Calculated properties

Within r²SCAN+rVV10, a Pca2_1 HfO2 (101) slab in vacuum (8 cation layers) (polarization along c, HCl adsorbed on both sides, 1 per side per 36 Å² surface cell) (remark: not checked against measurements; it may have no barrier to the lower form; only metastable) is found to have a d_1,2 (cation layers numbered from the P+ surface) of 1.504 Å, a d_2,3 (cation layers numbered from the P+ surface) of 1.926 Å, a d_3,4 (cation layers numbered from the P+ surface) of 1.799 Å, a d_4,5 (cation layers numbered from the P+ surface) of 1.861 Å, a d_5,6 (cation layers numbered from the P+ surface) of 1.831 Å and a d_6,7 (cation layers numbered from the P+ surface) of 1.899 Å.

Within r²SCAN+rVV10, an isolated slab with 3 metal-atom layers built from bulk P21/c Hf0.5Zr0.5O2 in the (-111) orientation (alternating Hf/Zr layers, 4 substitution(s) of 2 F for one O per 44 Å² cell on each side) (remark: not checked against measurements) is found to have a separation of cation layers 1 and 2 (layer 1 outermost, mean of the two faces) of 3.319 Å.

Within r²SCAN+rVV10, a Pca2_1 ZrO2 (001) slab in vacuum (6 cation layers) (c-axis polarization, per 27 Å² cell: 1 extra F⁻ on the positive side, 1 extra H⁺ on the negative side) (remark: not checked against measurements) is found to have a d_1,2 (cation layers numbered from the P+ surface) of 2.406 Å, a d_2,3 (cation layers numbered from the P+ surface) of 2.521 Å, a d_3,4 (cation layers numbered from the P+ surface) of 2.526 Å, a d_4,5 (cation layers numbered from the P+ surface) of 2.553 Å and a d_5,6 (cation layers numbered from the P+ surface) of 2.509 Å.